transition-state theory on r2SCAN+rVV10 (no better than guessing on published processes) run on clean W(110) vs. a-Si3N4, σ(NH2) = 4.3 nm⁻², σ(NH) = 4.3 nm⁻², initial uptake of MoCl5 after the inhibitor N,N-dimethylaniline (100 Pa; a layer with a one-molecule gap in each cell wherever it stays), precursor at 10 Pa (remark: this method missed its lab check on sticking probabilities; first steps on ideal surfaces, not a film's selectivity; one patch of a glass that a learned potential made; the slab has a lower form; this approach missed its lab check on selectivity; uptake on Si3N4 may be too high; uptake on W(110) may be too high) finished: orders of magnitude by which uptake on W(110) is faster than on Si3N4 at 250 °C = 0.0, orders of magnitude by which uptake on W(110) is faster than on Si3N4 at 400 °C = 0.1, orders of magnitude by which uptake on W(110) is faster than on Si3N4 at 550 °C = 0.5